Simulation summary

When MgZnO2 (space group Pmc21) (+2% uniaxial strain along [100]) is calculated with PBEsol, the wavenumber of the lowest-lying optical phonon at the Brillouin zone centre (negative if imaginary) is 99.48 cm-1, the one-third of the trace of the high-frequency dielectric tensor is 3.781 and the long-wavelength refractive index n∞ averaged over polarisation directions is 1.944. We ran r2SCAN+D3(BJ) on ZrSe₃ (zirconium triselenide) (space group P2₁/m, no. 11) ([100] axis strained uniaxially by +1.5%) and found that its E_strained − E_unstrained is 1.408 meV/atom and its σ (uniaxial, tension positive) is 1.296 GPa.